DFT results

crystal  symmetry  method  shear modulus [GPa]  E [GPa]  measured
NiCu17Ge2  Pmm2  r2SCAN  52  141  -
half-Heusler ZrNiSn  -  r2SCAN  81  202  shear modulus 85 GPa (half-Heusler, isotropic polycrystal, printed as c44, RUS), Young's modulus 241.1 GPa (half-Heusler, polycrystal, hot-pressed, nanoindentation)
ordered Mg0.5Zn0.5SiO3  R3, #146  r2SCAN  154  384  -
CoRuGa2  Fm-3m  r2SCAN  96  246  -
Cu11Au7Si2  C2, #5  r2SCAN  32  89  -
Sr5Bi2Te2  Cmcm, #63  r2SCAN+rVV10  15  39  -
CsTiNb2W8Si22N44  Pm, #6  r2SCAN  43  108  -
PdSiO3  R-3  r2SCAN  36  96  -
CaTiO3  R-3, #148  r2SCAN+U  66.6  174  CaTiO3 (perovskite, Pnma): shear modulus 104 GPa
BaZn(PO4)F  P1, #1  r2SCAN  18  50  -
MnGa3Nb11WO36  P1  r2SCAN  55  139  -
ThRu3  P4/mbm, #127  r2SCAN  49  137  -
LiVO3  Pnma, #62  r2SCAN  30  77  -
CaLaAgHgO4  P2/c, #13  r2SCAN  20  57  -
TeS  P3_121, #152  r2SCAN+rVV10  11  28  -
Ti2BN  Cmcm, #63  r2SCAN  164  401  -
FeGaSiO5  Pnma, #62  r2SCAN  66  172  -
ZnSbAsO6  P4_2nm, #102  r2SCAN+rVV10  103  265  -
LiGdHg4Cd6Te6Se6  P1, #1  r2SCAN+rVV10  10  29  -
Ni3Al4O9  C2/m  r2SCAN  106  270  -
Tl3Hf4Zr2N4  P-6m2, #187  r2SCAN  71  184  -
TmZrGe4  Amm2, #38  r2SCAN  68  165  -
TiBe3  R-3m, #166  r2SCAN+rVV10  120  276  -
RbAuSe3  C2/c  r2SCAN+rVV10  7  19  -
BaLaAuZnSi2  P3m1, #156  r2SCAN  37  94  -
Cs2CoAl4Si2  I4/mmm  r2SCAN+rVV10  28  65  -
Ge3Te4  R-3m, #166  r2SCAN+rVV10  7  19  -
BiCoTeO6  P-31c, #163  r2SCAN  76  197  -
Zn11SiTe8Se4  P1, #1  r2SCAN+rVV10  23  59  -
Na2Mg3W5N10  R3m, #160  r2SCAN  149  367  -
Ti15VSi8  P-3m1, #164  r2SCAN  91  228  -
NdRuO3  Pnma, #62  r2SCAN  68  184  -